Simulation summary

When monoclinic CdSnSTe (space group Cm) (at 3 gigapascals) is calculated with HSE06, the calculated band-gap energy is 0.00 eV.
When Sn3Ge2Si7 (space group P3m1) (+2% biaxial strain in the (11-20) plane, other dimensions held) is calculated with GFN1-xTB (tight binding), the strain energy Es is 9.518 meV atom⁻¹ and the avg. in-plane stress (+ = tension) is 2.944 GPa.
When monoclinic TlCuTiSe₃ (space group P2₁/m) (fixed TlCuTiTe₃ cell) is calculated with HSE06, the calculated min. direct gap is 1.154 eV.
We ran r2SCAN on trigonal CaMgPd₂Si₂ (space group P3̄m1) (uniaxial strain ε = +1% along [112̄0]) and found that its electronic density of states near the Fermi level (within about 0.2 eV) is 0.392 states/eV per atom, its strain energy Es is 0.879 meV atom⁻¹ and its uniaxial tensile stress (negative in compression) is 1.440 GPa.
When hexagonal FeN₃O₃Br (space group P6₃mc) (at 3 gigapascals) is calculated with MGGAC (remark: doubtful), the hole conductivity effective mass (directional harmonic mean) is 2.673 mₑ.
We ran PBEsol+D3 on PF3 (space group Ama2) (+1.5% biaxial strain in the (100) plane) and found that its electron effective mass is 1.76 mₑ.
We ran WC on monoclinic LuZrFeGe₂ (space group C2/m) (remark: doubtful: it includes the strain energy of another functional's geometry) and found that its formation energy per atom is -0.69 eV per atom.
We ran Stillinger-Weber (force field) on rhombohedral ordered Cd₀.₅Zn₀.₅S₀.₇₅Te₀.₂₅ (space group R3m) and found that its min. optical phonon freq. at Γ (imag. as negative) is 48.90 cm^-1.